## Li₂PbSiSeS₃ (space group Cm)
DFT (r2SCAN) results
energy of formation: -1.1 eV per atom

## MnGe4Se5 (space group I4)
hybrid DFT (HSE06) results
theoretical least direct gap: 1.17 eV

## Sr₂MnGaS₅ (space group P1)
DFT (r2SCAN) results
mean electron mass: 2.50 electron masses

## CuMnTeSe (space group R3m)
r2SCAN+rVV10 results
states at Fermi level with spin-orbit coupling: 0.46 per eV per atom

## C₂H₈AuClN₄S₂ (space group C2/c)
r2SCAN+rVV10 results
distance to the next valence band: 0.13 eV

## UNi₅Si₃ (space group Pnma)
DFT (r2SCAN) results
net moment: 0.0 μB per atom

## Sr₂CmOsO₆ (space group P2₁/c)
hybrid DFT (HSE06) results
theoretical least direct gap: 2.47 eV

## NpH2 (space group Fm-3m)
DFT (r2SCAN) results
electrons per atom (filled shells, Np 6d): 2.2
band centre from the Fermi level (filled shells, Np 6d): -3.33 eV
electrons per atom (filled shells, Np 5f): 4.1
band centre from the Fermi level (filled shells, Np 5f): -1.01 eV
electrons per atom (filled shells, H 1s): 1.0
band centre from the Fermi level (filled shells, H 1s): -4.85 eV